Simulation summary

| Compound | Symmetry | System | Theory | Remark | Result |
|---|---|---|---|---|---|
| hafnium zirconate | Pc | La_Zr–Al_Zr center, polar orthorhombic phase, Hf and Zr in alternate (001) planes, charge -1, spin 1/2, about C1 symmetry, nucleus: Hf with 7 O at 2.05 to 2.21 Å, 2.21 Å from the atom with the most spin | r2SCAN on HSE06 geometries | this charge is never the stable one | integrated spin magnetization in the atom's Voronoi volume -0.012 electrons |
| gas-phase dissociation CoCp(py) → Co(py) + Cp | - | py: pyridine | r2SCAN-D4//ωB97X-D3(BJ) | not checked against measurements | 0 K bond dissociation energy 3.79 eV |
| amorphous HfO2 surface with F at an areal density of 6.7 atoms/nm² | - | C atom (bonded to O and 2 C, and to O of the surface) of intact adsorbed hexafluoroacetylacetone (enol), adsorbate coverage of 0.84 per nm² | PBEsol ΔSCF on r2SCAN+rVV10 geometries | its lab check passed, but had no case like this; one small patch, and a learned potential made the glass; the surface is metastable, as it has a lower form; a bond of the surface opens | binding energy Eb of the carbon 1s level with respect to the vacuum level of the surface without adsorbates (calibrated to one measured line) 294.12 eV |
| interfacial Ge dangling bond (Si₂Ge back-bonds) at SiO2 on unstrained Si0.5Ge0.5(001) | - | 0.5 Å into the Si0.5Ge0.5 from interface 2, total charge -1, reaction: Ge-H + H in a bond of the channel → bare Ge + H2 | hybrid DFT (HSE06) | one path at one site in one model; the bonds that change differ from those named; may include a change elsewhere in the stack; this method missed its lab check | forward activation energy 1.05 eV; reverse energy barrier 1.48 eV; reaction energy -0.43 eV |